DFT results

Q: What does r²SCAN+rVV10 give for diamond(100)-(2×1), with one H on each dimer atom, after replacing 1.0 H per nm² by Cl (1.01 nm² cell) (remark: from a provisional projection)?
A: The mean Cl-C ICOHP (added Cl bonded to 1 C) is -7.57 eV and the mean Cl-C bond order ICOBI (added Cl bonded to 1 C) is 0.92.